Calculated properties

1. tetragonal (P4mm) PbTiO₃(001) sandwiched between short-circuited Pt(001) electrodes, 17 cation planes thick, ending in TiO2, fcc Pt strained to fit the film, abrupt single-domain model, with Nb in place of all the outermost cations at its top interface, polarized away from the top interface, planes counted from the interface that the polarization points away from: r²SCAN+rVV10 (remark: not checked against measurements) mean cation Bader charge in cation plane 13 2.28 e, mean cation Bader charge in cation plane 14 1.42 e, mean cation Bader charge in cation plane 15 2.28 e, mean cation Bader charge in cation plane 16 1.43 e, mean cation Bader charge in cation plane 17 2.11 e
2. short-circuited SrRuO₃/BaTiO₃/SrRuO₃ (001) capacitor with a tetragonal P4mm film and RuO₂-terminated electrodes, 17 cation planes thick, ending in BaO, cubic perovskite SrRuO3 strained to fit the film, abrupt single-domain model, with La in place of all the outermost cations at its top interface, polarized away from the top interface, reached by spontaneous reversal from the opposite polarity, planes counted from the interface that the polarization points away from: r²SCAN+rVV10 (remark: not checked against measurements) mean cation Bader charge in cation plane 13 1.56 e, mean cation Bader charge in cation plane 14 2.29 e, mean cation Bader charge in cation plane 15 1.56 e, mean cation Bader charge in cation plane 16 2.28 e, mean cation Bader charge in cation plane 17 1.56 e